First-principles data

Within HSE06, a Si dangling bond backed by two O and one Si near the SiO₂/Si(111) interface (in the amorphous SiO₂, 1.4 Å away from interface 1) (remark: one site in one model; shallow levels aren't counted) is found to have a stable charge with the Fermi level at the VBM of Si of 1 e and a stable charge with the Fermi level at the CBM of Si of 0.00 e.

interstitial H near the interface of HfO₂/SiO₂ on Si(110) (5.2 Å into the amorphous HfO2 from interface 3, the second interface of SiO2 with HfO2, bonded to 1 O at charge +1, bonded to 2 Hf at charge -1) was studied in r2SCAN (remark: one site in one model; shallow levels aren't counted; its depth differs with its charge), where its stable charge with the Fermi level at the VBM of Si equals 1 e and its stable charge with the Fermi level at the CBM of Si equals -1 e.